formula, symmetry, system, method, remark, result, lab value
Zr2ZnAl3, Cmmm, -, r2SCAN, -, density ρ 5.11 g/cm3; E_hull (compound itself excluded from the hull) 85 meV atom⁻¹; cohesive energy per atom 4.43 eV/atom; N(E_F) 0.44 per eV per atom, -
Mg2In2Te5, P-3m1, -, HSE06, -, calculated minimum vertical gap between the valence and conduction bands 1.17 eV; calculated band-gap energy (incl. SOC) 0.90 eV; density ρ 5.02 g/cm3; E_hull (compound itself excluded from the hull) 30 meV atom⁻¹, -
(011)-oriented ScHf4N5 surface, Immm, -, r2SCAN, -, E_vac − E_F 2.8 eV, -
(100)-oriented OsSi surface, Pm-3m, -, LDA, -, surface energy σ 2.4 J m⁻², -
Cd5OS4, I-4m2, "neutral Cd vacancy, Cd-rich", r2SCAN+rVV10, -, formation energy 3.9 eV, -
CaAl2O4, P21, -, r2SCAN, -, heat of formation -3.3 eV/atom, CaAl2O4 (P21/c): formation enthalpy -2326.3 kJ/mol (298.15 K)
beta-PbO, Pbcm, -, vdW-DF-cx, -, total magnetic moment per atom 0.0 μB/atom, -
Y11Mg9Co4, Cmmm, -, r2SCAN, -, heat of formation -0.1 eV/atom, -
Cu2MoO4, P-1, -, DD-r2SCANH with spin-orbit coupling, -, E_g^dir − E_g (DD-r2SCANH) 0.04 eV, -
Pt3Bi2S2, I213, -, r2SCANh, -, density ρ 11.68 g/cm3; E_hull (compound itself excluded from the hull) 73 meV atom⁻¹, -
Zr2Ni3Rh3, Pmmm, -, r2SCAN, -, maximum local moment m_max 0.55 μB; μ_0M 0.19 T; magnitude of the spin polarization at the Fermi level 44 %; magnetic energy difference ΔE = E_other − E_FM (lowest-energy other order) 50 meV per magnetic atom, -
CaSiF6, Fm-3m, -, r2SCAN, without LO-TO splitting, ω_max(Γ) 717 cm^-1, -
TiNb3O6, R-3, (10-11) surface, r2SCAN, -, IP 4.6 eV, -
ZrNbPd6, P4/mmm, -, r2SCAN, -, maximum local moment m_max 0.71 μB; μ_0M 0.10 T; magnitude of the spin polarization at the Fermi level 76 %; magnetic energy difference ΔE = E_other − E_FM (lowest-energy other order) 10 meV per magnetic atom, -
Ba6Nb5S17, P1, -, r2SCAN, -, total magnetic moment per atom 0.0 μB/atom, -
Zr4NbN4, I4/m, -, r2SCAN, -, total magnetic moment per atom 0.0 μB/atom, -
Sc6In2N, Fm-3m, -, PBEsol, -, total magnetic moment per atom 0.0 μB/atom, -
B2 ScRu, Pm-3m, -, "r2SCAN, harmonic", -, "lowest zone-centre optical mode frequency calculated with r2SCAN (negative if imaginary) 214 cm^-1; highest q = 0 phonon frequency from the analytic part of the r2SCAN dynamical matrix 214 cm^-1; min. cell-doubling phonon freq. (r2SCAN, imaginary as negative) 124 cm^-1; frequency of the leading phonon instability in r²SCAN (negative, 0 if no mode is unstable) 0 cm^-1; highest frequency in the r²SCAN phonon dispersion 304 cm^-1; ⟨ω_ph⟩ (r2SCAN) 175 cm^-1", -
TaNbW, Fmm2, -, r2SCAN, -, G 57 GPa; E 159 GPa, "TaNbW (bcc, Im-3m): Young's modulus 316.7 GPa (film, nanoindentation)"
ZrHg, P4/mmm, (100) surface, r2SCAN+rVV10, -, surface energy σ 1.8 J m⁻², -
NaSrBr3, R-3, -, r2SCAN, -, total magnetic moment per atom 0.0 μB/atom, -
AuBi2, Pa-3, -, r2SCAN, -, G 18 GPa; E 51 GPa, -
double perovskite Sr2EuSbO6, -, -, r2SCAN, -, total magnetic moment per atom 0.6 μB/atom, -
ZrRhGe, Pnma, -, r2SCAN+rVV10, -, G 90 GPa; E 231 GPa, -
(100)-oriented CdSiN2 surface, Pna21, -, r2SCAN+rVV10, -, IP 5.3 eV, -
Pt2Mo-type VNi2, -, -, r2SCAN+rVV10, -, G 98 GPa; E 260 GPa, -
(10-12)-oriented Ta4Ni3 surface, P6/mmm, no spin, r2SCAN, -, E_vac − E_F 4.2 eV, -
Cu16Cd7Si9Se24S8, Cm, no spin, r2SCANh, -, heat of formation -0.5 eV/atom, -
Mn5V4O12, C2/c, -, r2SCAN+U, -, bulk modulus K 161 GPa, -
SrCo2Al9, P6/mmm, -, r2SCAN, -, mean atomic volume 17 Å3/atom, -
GaAlN2, Pmc21, -, r2SCAN, -, heat of formation -1.1 eV/atom, -
Ag2Zn2W2O9, P-3c1, -, HSE06, -, calculated energy band gap 3.4 eV, -